At the r2SCAN level, Hf$_3$Pt$_2$CuIn$_2$Sb (I$\bar{4}$m2) shows a shear modulus of 68 GPa and a Young's modulus of 175 GPa. At the r2SCAN level, the (100) surface of HgInGaSe2S2 (C2) shows an ionization potential of 6.26 eV. According to r2SCAN+rVV10, La$_2$ZnO$_4$ (I4/mmm) has a formation energy of -3.10 eV/atom. According to HSE06, AuAlS$_2$ (Pna2$_1$) has a calculated band gap of 3.47 eV. At the r2SCAN level, ZrTa5C6 (C2/m) (remark: 100% if the elements aren't told apart) shows a share of the equilibrium shape on its main form of face of 67 %. At the r2SCAN+rVV10 level, In3N2 (P3m1) shows a volume of 17.7 Å³/atom. According to r2SCAN, Ni$_2$Ir$_3$B$_3$ (Imm2) has a volume of 10.3 Å³/atom. At the r2SCAN level, AgSnF$_5$ (C2/c) shows a volume of 16.5 Å³/atom. According to r2SCAN+U, Mg$_3$CdV$_2$F$_{12}$ (Cmm2) has a bulk modulus of 102 GPa. At the r2SCAN level, Ba$_2$ZrSe$_4$ (P4$_2$/ncm) shows a magnetic moment of 0.00 μB/atom. At the r2SCAN level, α-SrSiO$_3$ (C2/c) shows an elongation of the equilibrium shape of 1.44, a flatness of the equilibrium shape of 1.13, a share of the equilibrium shape on its main form of face of 27 %, a mean surface energy of the equilibrium shape of 0.85 J/m² and a formation energy of a 5 nm particle of -3.163 eV per atom. At the r2SCAN level, the (110) surface of antiperovskite La$_3$InN shows a surface energy of 1.01 J/m2. According to r2SCAN, Sr$_7$GeN$_6$ (Pbcn) has a shear modulus of 42 GPa and a Young's modulus of 105 GPa. At the r2SCAN level, LaNb2O6 (C2/m) shows a shear modulus of 61 GPa and a Young's modulus of 159 GPa. At the HSE06 level, VS (P1) shows a calculated band gap of 1.10 eV. According to G0W0@r2SCAN (with r2SCAN's spin-orbit coupling added), Na$_2$HfTe$_3$ (C2/c) has a calculated least direct gap by G0W0 with spin-orbit coupling of 2.08 eV and a calculated excess of the least direct gap over the band gap by G0W0 with spin-orbit coupling of 0.35 eV.